Computed values

gas-phase ligand exchange Ir(EtCp)(cod) + AlH3 → IrH(cod) + AlH2(EtCp), cod: 1,5-cyclooctadiene; ωB97X-D3(BJ); ΔrS(298 K, 1 bar): 56.6 J/(mol K); ΔZPE of reaction: 4.3 kJ/mol
non-crystalline In–Ga–Zn oxide with [In]:[Ga]:[Zn] = 3:2:1, In atom (bonded to 6 O; to 5 O without the defect; 2.41 Å from the defect) at an O vacancy (charge +2; the missing O was bonded to 1 In and 2 Ga; nearest metals Ga at 1.7 Å, In at 2.4 Å, Ga at 2.9 Å, Ga at 3.0 Å and In at 3.4 Å); DFT-r2SCAN (remark: not checked against measurements; a learned potential made the glass; includes a lasting rearrangement of the glass; without the cell's charged background, about 0.2 eV higher per unit of positive charge; with the core hole its sign may differ); initial-state contribution to the In 1s binding energy shift from the average over In atoms in the defect-free film: 0.35 eV; ΔEB(In 1s, initial state) with respect to the same site in the defect-free cell: 0.17 eV
InN(112̄0) clean surface, reaction GeH4(g) → GeH3* + H* (dissociative adsorption; GeH3 goes to the N atom and H to the In atom) at two bonded surface atoms (bare In and bare N), 1.40 nm² supercell; r²SCAN+rVV10 (remark: this method missed its lab check on barriers); activation barrier from the adsorbed state: 0.60 eV; apparent activation energy (TS relative to the separated reactants): 0.08 eV; activation energy of the reverse reaction: 1.67 eV; ΔE‡_overall, largest rise from any state to a subsequent one: 0.60 eV
excess Y atom in non-crystalline Ta₄₀W₃₅Si₂₅, largest interstitial voids as initial sites, relaxed, arithmetic mean over sites; PBEsol on r²SCAN geometries (remark: the same calculation in r2SCAN missed its lab check; a learned potential made the glass; some hops end in hardly any well; single hops understate the barrier to diffusion); lowest single-hop migration barrier: 2.45 eV; E_sol(TS) of the lowest-barrier hop, ref. bulk Y: 4.88 eV
aqueous cleavage of the Si-O bond of SiF3-OAl(OH)3⁻ (a cluster model of a silicate of Al) by water, microsolvated by 3 additional waters, in pure water, associative channel; ωB97M-V/SMD//B3LYP-D4 (remark: this method missed its lab check; includes the metal's uptake of water; the metal may hold too few waters; forms with a further bridge, which can be much lower, were left out); electronic energy of the reactant complex relative to the isolated reactants: -47.9 kJ/mol; electronic energy of the Si–O bond-forming first transition state with respect to the separated reactants: -36.0 kJ/mol; electronic energy change from the separated reactants to the first intermediate (adduct): -49.0 kJ/mol; ΔE_elec of the H-transfer transition state TS2 vs. separated reactants: -29.0 kJ/mol; electronic energy of the addition intermediate Int2 relative to the separated-reactant asymptote: -67.6 kJ/mol; electronic energy of TS3 (H transfer) relative to the separated reactants: -38.9 kJ/mol
interstitial O in amorphous Ga-Zn-O with an Ga/Zn atomic ratio of 1/5, at a site where it rests at charge 0 as a peroxide ion, with O bonded to Ga at 1.93 Å, Zn at 2.03 Å, Zn at 2.18 Å, and O bonded to Zn at 2.07 Å, Ga at 2.25 Å; DFT-r2SCAN (remark: a learned potential made the glass; not checked against measurements, and a related check on crystals missed; one site in one model; includes a lasting rearrangement of the glass); transition level (−2/0) above Ev: 0.22 eV
initially bare Ru(10-10), after adsorbing 1.1 I per nm², 0.92 nm² cell; r²SCAN+rVV10 (remark: r2SCAN+rVV10's magnetism here may be an artefact; this method missed its lab check on level shifts); vacuum level relative to the Fermi level: 4.84 eV; work function change relative to the unmodified surface: -0.02 eV
monoclinic hafnium(IV) oxide (space group P2₁/c), substitutional Ba on the Hf site complexed with substitutional Ta on the Hf site, M_tot = 1 μ_B at q = +2, M_tot = 0 μ_B at q = +1; HSE06 + one-dimensional multiphonon theory (remark: the host also self-traps holes; from an extrapolated curve; such values missed their lab check badly, and real capture can be far faster); direct MPE hole capture cross section at 300 K (initial charge +1): 1.3e-17 cm²; direct MPE hole capture cross section at 150 K (initial charge +1): 6.8e-19 cm²; direct MPE hole capture cross section at 450 K (initial charge +1): 5.3e-17 cm²; Cp (300 K, direct multiphonon capture, defect charge q = +1 before capture): 8.5e-11 cm³/s; thermal activation energy of σp near 300 K, hole capture by the defect in charge state +1: 0.10 eV
MgZnO2 (space group Pmc21), C on O's site, an ordered alloy, on the 2a site with 2 Mg + 2 Zn neighbours at a mean 1.98 Å; r²SCAN with HSE06 band edges (remark: an unsure finite-size correction; a charge may not be stable; the host's gap may be too narrow; the carriers probably lie mostly on the host's atoms); transition level (+3/+4) above Ev: 1.57 eV; transition level (+3/+4) below Ec: 2.30 eV; triple donor level (+2/+3) above Ev: 1.68 eV; triple donor level (+2/+3) below Ec: 2.18 eV
lateral Sc diffusion within the coincidence-lattice interface of Rh(111) on Ti-terminated TiN(111), 16:13 coincidence cell, rotation angle 13.9°, TiN strained by -0.4% and -0.4%; DFT-PBEsol (remark: the same calculation in r2SCAN missed its lab check; an idealized interface; metastable, as the host can rebuild around the defect); E_seg relative to the most stable bulk Rh site (negative = bound): -0.06 eV
the reaction CH2C(O)CHC(CH)O* + O* → CH2C(O)CHC(C)O* + OH* on Rh(100); r²SCAN+rVV10//rev-vdW-DF2 (remark: the same calculation in rev-vdW-DF2 missed its lab check); E_act vs. separately adsorbed reactants: 1.17 eV
a Ga vacancy near the interface of amorphous SiO2 on amorphous InGaZnO4 (model 2), 2.4 Å into the amorphous InGaZnO4 from interface 1; DFT-HSE06 (remark: one site in one model; a metastable level; the defect moves or rebonds away from this site; includes a wider rearrangement of the stack; the carrier is trapped on other atoms nearby; this method missed its lab check); -2/-3 trap level above the valence band edge of amorphous InGaZnO₄: 1.61 eV
amorphous gallium zinc oxide with an atomic Ga:Zn ratio of 2:1, O atom (bonded to 2 Ga and 1 Zn; 2.53 Å from the defect) at interstitial H (charge +1; as a hydroxyl; nearest metals Ga at 2.3 Å, Ga at 2.4 Å, Ga at 2.6 Å, Zn at 2.6 Å and Zn at 3.0 Å); HSE06 on r²SCAN geometries (remark: such values missed their lab check; a learned potential made the glass); oxygen-17 quadrupolar coupling C_Q: 4.42 MHz
an adlayer of NH2 on Al/Ru-terminated RuAl(110), 1.01 nm² cell; rev-vdW-DF2 (remark: not checked against measurements); E_f per adsorbate at 1.0 nm⁻² (average, referenced to NH₃(g) and H₂(g)): -0.64 eV; E_f per adsorbate at 3.9 nm⁻² (average, referenced to NH₃(g) and H₂(g)): -0.54 eV; E_f per adsorbate at 5.9 nm⁻² (average, referenced to NH₃(g) and H₂(g)): -0.50 eV; E_f per adsorbate at 7.9 nm⁻² (average, referenced to NH₃(g) and H₂(g)): -0.46 eV; E_f per adsorbate at 9.9 nm⁻² (average, referenced to NH₃(g) and H₂(g)): -0.39 eV; E_f per adsorbate at 11.8 nm⁻² (average, referenced to NH₃(g) and H₂(g)): -0.34 eV
the reaction 6 HfN(s) + N2H4(g) → 2 Hf3N4(s) + 2 H2(g); rev-vdW-DF2 (remark: not checked against measurements); ZPE-uncorrected reaction energy (electronic energies only): -2.04 eV; free energy of reaction, ΔGr, at 200 °C and a partial pressure of 1 bar for each gas: -2.77 eV; free energy of reaction, ΔGr, at 300 °C and a partial pressure of 1 bar for each gas: -2.83 eV; free energy of reaction, ΔGr, at 400 °C and a partial pressure of 1 bar for each gas: -2.89 eV
Cu(100) (clean surface), surface Cu atom (bonded to 8 Cu, and to N of the adsorbate; 0.1 Å above the adsorbate-free surface's top heavy atom) beside reacted N2O (split into N2 (on Cu) and O (on Cu)), surface coverage 0.99 nm⁻²; r²SCAN+rVV10 (remark: other products may be lower); smallest bonded Cu–Cu distance: 2.53 Å; longest Cu–Cu bond: 2.58 Å; substrate–adsorbate bond distance d(Cu–N): 1.96 Å
monolayer NbOI₂ in the NbOI₂-type structure, with +1% biaxial strain applied, after relaxing an initially polar structure; DFT (LDA) (remark: not checked against measurements); cell length along the metal-oxygen chain axis: 3.872 Å; lattice parameter along the halogen-bridged axis: 7.476 Å; thickness from atomic positions (z_max − z_min): 4.51 Å; ΔdM–M, long minus short metal–metal distance across the halogen bridges: 1.245 Å; in-plane polarization P_2D: 66 pC/m; cation effective charge over the full polar displacement: 10.2 e
otherwise hydrogen-covered silicon (001)-(2×1) surface, reaction BH2* + H* → BH* + H2(g) (elimination from an adsorbed fragment; the group's H leaves with the other site's H) at neighbouring atoms of two dimers in one row (Si-BH2 and Si-H), 2.36 nm² supercell; rev-vdW-DF2//r²SCAN+rVV10 (remark: not checked against measurements); reaction energy including product desorption: 0.96 eV
Mo-O bond breaking by F⁻(aq) in MoO₃ modeled as a MoO₂(OH)-OMoO₂OH cluster, 6 extra explicit H2O, [etchant] = 1 M, incoming ligand coordinates to the metal first; ωB97M-V/SMD//B3LYP-D4 (remark: this method missed its lab check; no saddle was found, so a constrained structure stands in for it; includes the metal's uptake of water; the metal may hold too few waters; forms with a further bridge, which can be much lower, were left out); electronic energy of the second transition state (Mo–O bond breaking) with respect to the isolated reactants: -86.9 kJ/mol
short-circuited TaC(111)/Zn₀.₆₇Mg₀.₃₃O(0001)/TaC(111) capacitor with a wurtzite film and Ta-terminated electrodes, 8 cation layers thick, ordered alloy with zigzag minority-cation chains, rock-salt TaC strained to match the film, single domain; RPBE on r²SCAN+rVV10 geometries (remark: the same calculation in HSE06 missed its lab check; an interface reacted; a band edge is near the Fermi level in r2SCAN+rVV10, so carriers may spill into the film); electron Schottky barrier height with polarization pointing away from the interface: -0.09 eV; Schottky barrier for electrons ΦBn (P toward the contact): -0.34 eV; p-type SBH (polarization away from the interface): 1.94 eV; hole Schottky barrier height with polarization pointing toward the interface: 2.18 eV
hafnium zirconate (HfZrO₄) (space group Pc), substitutional Ga on the Hf site complexed with substitutional W on the Hf site, polar orthorhombic phase, Hf and Zr in alternate (001) planes, charge -2, spin 3/2, about C1 symmetry, nucleus: O with 1 Zr at 2.11 Å, 1 Hf at 2.12 Å and 1 W at 2.12 Å, 2.12 Å from the atom with the most spin; DD-PBE0 on HSE06 geometries (remark: the sign means little, as η is near 1); eQV_zz/h at the ¹⁷O nucleus: 2.09 MHz
the reaction NiCp2(g) → Ni(s) + 5/3 C6H6(g); optB88-vdW//rev-vdW-DF2 (remark: this method missed its lab check, putting depositions too far uphill); ZPE-uncorrected reaction energy (electronic energies only): -2.40 eV; free energy of reaction, ΔGr, at 200 °C and a partial pressure of 1 bar for each gas: -2.67 eV; free energy of reaction, ΔGr, at 300 °C and a partial pressure of 1 bar for each gas: -2.73 eV; free energy of reaction, ΔGr, at 400 °C and a partial pressure of 1 bar for each gas: -2.78 eV
magnesium monoxide (MgO), substitutional Ga on the Mg site complexed with a Mg vacancy defect, charge 0, spin 1/2, about Cs symmetry, nucleus: Mg with 6 O at 2.01 to 2.23 Å, 2.23 Å from the atom with the most spin; r²SCAN on HSE06 geometries (remark: HSE06, which gave the structure, may spread the hole too far; the isotropic part lacks core polarization); isotropic hyperfine constant a(²⁵Mg): 4.30 MHz; anisotropic ²⁵Mg hyperfine coupling constant b (A∥ = a + 2b): -0.61 MHz
an NbOI2-type monolayer of NbOClI (Cl and I on alternate bridges, with the metals paired across Cl), relaxed from a polar start; DFT-r2SCAN (remark: not checked against measurements); valence-band maximum (VBM) vs. vacuum above the slab: -6.025 eV; conduction band edge with respect to the vacuum level above the slab: -4.962 eV